1. clean (1-102) face of Al2O3 in the alpha phase, surface O atom (bonded to 2 Al, and to Si of the adsorbate; 0.3 Å above the adsorbate-free surface's top heavy atom) beside reacted SiMe3Cl (split into C3H9Si (on O) and Cl (on Al)), adsorbed at a surface density of 0.82 × 10¹⁴ per cm²: PBEsol ΔSCF on r²SCAN+rVV10 geometries (remark: its lab check passed, but had no case like this; other products may be lower) core-level O 1s binding energy (from the vacuum level of the adsorbate-free surface, calibrated to one measured line) 537.18 eV, core-level O 1s binding-energy shift (relative to the substrate's own line) 1.05 eV
2. bare anatase-phase TiO2 (101) substrate, O atom (bonded to C, and to Ti of the surface; one of 2 alike) of intact adsorbed W(CO)6, adsorbed at a surface density of 0.86 × 10¹⁴ per cm²: r²SCAN ΔSCF on r²SCAN+rVV10 geometries (remark: its lab check passed, but had no case like this) core-level O 1s binding energy (from the vacuum level of the adsorbate-free surface, calibrated to one measured line) 539.42 eV, core-level O 1s binding-energy shift (relative to the substrate's own line) 3.84 eV, initial-state part of the O 1s shift (relative to the substrate's own line) 2.71 eV, final-state (screening) part of the O 1s shift (relative to the substrate's own line) 1.13 eV
3. bare wurtzite ZnO(10-10), surface O atom (bonded to H and 3 Zn; level with the adsorbate-free surface's top heavy atom) beside the adsorbed product of the step MeOH → OMe* + H* (MeOH dissociates at a bond to H), coverage 0.75 per nm²: HSE06 ΔSCF on r²SCAN+rVV10 geometries (remark: the product may have lower forms) core-level O 1s binding energy (from the vacuum level of the adsorbate-free surface, calibrated to one measured line) 537.49 eV, core-level O 1s binding-energy shift (relative to the substrate's own line) 2.12 eV
4. diamond(100)-(2×1), with one H on each dimer atom, O atom (in OH; bonded to H, and to C of the surface) of reacted atomic O (turned into OH (with H from the slab, on C)), adsorbed at a surface density of 0.99 × 10¹⁴ per cm²: HSE06 ΔSCF on r²SCAN+rVV10 geometries (remark: other products may be lower) core-level O 1s binding energy (from the vacuum level of the adsorbate-free surface, calibrated to one measured line) 536.66 eV
5. hydroxylated cubic bixbyite Y2O3(111) (3.1 bridging OH/nm²), O atom (in C2F3O2; bonded to C, and to Y of the surface) of the adsorbed product of the step OH* + CF3COOH → O2CCF3* + H2O, adsorbed at a surface density of 0.52 × 10¹⁴ per cm²: PBEsol ΔSCF on r²SCAN+rVV10 geometries (remark: its lab check passed, but had no case like this; the product may have lower forms; less sure, as electrons probably drifted into a level that the hole pulls down) core-level O 1s binding energy (from the vacuum level of the adsorbate-free surface, calibrated to one measured line) 536.44 eV, core-level O 1s binding-energy shift (relative to the substrate's own line) 3.29 eV
6. bare monoclinic HfO2(001), O atom (bonded to H and C, and to Hf of the surface; donating an H bond to O) of intact adsorbed hexafluoroacetylacetone (enol), coverage 0.95 per nm²: r²SCAN ΔSCF on r²SCAN+rVV10 geometries (remark: its lab check passed, but had no case like this; the surface is metastable, as it has a lower form; at best metastable, as a reacted form is lower; a bond of the surface opens) core-level O 1s binding energy (from the vacuum level of the adsorbate-free surface, calibrated to one measured line) 538.46 eV, core-level O 1s binding-energy shift (relative to the substrate's own line) 2.41 eV, initial-state part of the O 1s shift (relative to the substrate's own line) 1.62 eV, final-state (screening) part of the O 1s shift (relative to the substrate's own line) 0.79 eV
7. hydroxylated α-cristobalite SiO2(101) (single silanols, 4.9 OH/nm²), surface O atom (bonded to H and Si, and to Fe of the adsorbate; level with the adsorbate-free surface's top heavy atom) beside the adsorbed product of the step O-Fe(C5H5)* + O3 → O-Fe(C5H5O3)* (earlier: FeCp2 binds at O-H and loses Cp as CpH), adsorbed at a surface density of 0.61 × 10¹⁴ per cm²: HSE06 ΔSCF on r²SCAN+rVV10 geometries (remark: its lab check passed, but had no case like this; the product may have lower forms; less sure, as electrons probably drifted into a level that the hole pulls down) core-level O 1s binding energy (from the vacuum level of the adsorbate-free surface, calibrated to one measured line) 539.37 eV, core-level O 1s binding-energy shift (relative to the substrate's own line) 1.42 eV
8. hydroxylated hexagonal La2O3(0001), with 10.0 OH per nm², surface O atom (bonded to H and 2 La; accepting an H bond from O; 0.2 Å above the adsorbate-free surface's top heavy atom) beside intact adsorbed HCOOH, coverage 0.83 per nm²: HSE06 ΔSCF on r²SCAN+rVV10 geometries (remark: its lab check passed, but had no case like this; one of several forms of this termination; the surface is metastable, as it has a lower form; at best metastable, as a reacted form is lower; a bond of the surface opens; a little less sure, as it converged slowly) core-level O 1s binding energy (from the vacuum level of the adsorbate-free surface, calibrated to one measured line) 534.52 eV
9. clean β-Ga2O3(010) slab, surface O atom (bonded to 2 Ga, and to Si of the adsorbate; level with the adsorbate-free surface's top heavy atom) beside reacted SiH4 (split into SiH3 (on O) and H (on Ga)), adsorbed at a surface density of 0.73 × 10¹⁴ per cm²: r²SCAN ΔSCF on r²SCAN+rVV10 geometries (remark: its lab check passed, but had no case like this; the surface is metastable, as it has a lower form; other products may be lower) core-level O 1s binding energy (from the vacuum level of the adsorbate-free surface, calibrated to one measured line) 537.41 eV, core-level O 1s binding-energy shift (relative to the substrate's own line) 1.07 eV, initial-state part of the O 1s shift (relative to the substrate's own line) 0.68 eV, final-state (screening) part of the O 1s shift (relative to the substrate's own line) 0.39 eV
10. amorphous SiO2 between TiN(001) electrodes with 1.7 more O per nm², O atom (bonded to 1 Si at 1.59 Å and 1 Ti at 1.88 Å with an angle of 148°; 3.2 Å from the defect's centre; 2.1 Å into the amorphous SiO2 from the electrode's outer plane) at O on N's site (in the electrode's outer plane) in a stack: PBEsol ΔSCF on r²SCAN geometries (remark: atoms' shifts narrowly missed their lab check; one small model of the interface; the oxide's binding energies are probably too high) core-level O 1s binding energy (from the Fermi level, calibrated to one measured line) 530.93 eV
11. Pt/a-ZrO2/Pt junction with (111)-oriented electrodes, O atom (bonded to 1 Pt at 2.05 Å and 2 Zr at 2.07 to 2.14 Å; 2.1 Å into the amorphous ZrO2 from the electrode's outer plane) in a stack: PBEsol ΔSCF on r²SCAN geometries (remark: atoms' shifts narrowly missed their lab check; one small model of the interface; the oxide's binding energies are probably too high) core-level O 1s binding energy (from the Fermi level, calibrated to one measured line) 529.45 eV
12. amorphous Si2N2O with 1.7 NH2, 3.4 OH and 3.4 NH per nm², O atom (bonded to H and C; donating an H bond to O) of intact adsorbed hexafluoroacetylacetone (enol), coverage 0.85 per nm²: PBEsol ΔSCF on r²SCAN+rVV10 geometries (remark: its lab check passed, but had no case like this; one small patch, and a learned potential made the glass; the surface is metastable, as it has a lower form; at best metastable, as a reacted form is lower) core-level O 1s binding energy (from the vacuum level of the adsorbate-free surface, calibrated to one measured line) 537.69 eV, core-level O 1s binding-energy shift (relative to the substrate's own line) 1.34 eV
13. (110) surface of molybdenum with a 2×1 superstructure of oxygen in threefold hollows at half-monolayer coverage, O atom (in C4H10O3P; bonded to P, and to Mo of the surface; accepting an H bond from O) of reacted BuPO3H2 (split into C4H10O3P (on Mo) and H (on O)), adsorbed at a surface density of 0.55 × 10¹⁴ per cm²: r²SCAN ΔSCF on r²SCAN+rVV10 geometries (remark: its lab check passed, but had no case like this; other products may be lower) core-level O 1s binding energy (from the Fermi level, calibrated to one measured line) 531.53 eV
14. uncovered, distorted (100) face of TaN in its cubic phase, O atom (bonded to O, and to Ta of the surface; one of 2 alike) of intact adsorbed O3, adsorbed at a surface density of 0.65 × 10¹⁴ per cm²: RPBE ΔSCF on r²SCAN+rVV10 geometries (remark: its lab check passed, but had no case like this; the thin slab distorts; the surface is metastable, as it has a lower form; the slab is probably too thin, so it may be 0.4 eV off; at best metastable, as a reacted form is lower) core-level O 1s binding energy (from the Fermi level, calibrated to one measured line) 531.21 eV
15. bare Ge(100), with buckled dimers (p(2×2)), O atom (bonded to C and Al, and to Ge of the surface) of intact adsorbed AlMe2(OiPr), coverage 0.78 per nm²: r²SCAN ΔSCF on r²SCAN+rVV10 geometries (remark: its lab check passed, but had no case like this) core-level O 1s binding energy (from the vacuum level of the adsorbate-free surface, calibrated to one measured line) 536.69 eV
16. O/TiN(111) (1 ML in bulk-continuation N sites, 1/3 of the O present as OH), surface O atom (bonded to 3 Ti, and to Zn of the adsorbate; 0.1 Å below the adsorbate-free surface's top heavy atom; one of 3 alike) beside the adsorbed product of the step O-H* + ZnEt2 → O-ZnEt* + C2H6, adsorbed at a surface density of 1.08 × 10¹⁴ per cm²: PBEsol ΔSCF on r²SCAN+rVV10 geometries (remark: its lab check passed, but had no case like this; an idealized termination; the product may have lower forms) core-level O 1s binding energy (from the Fermi level, calibrated to one measured line) 530.46 eV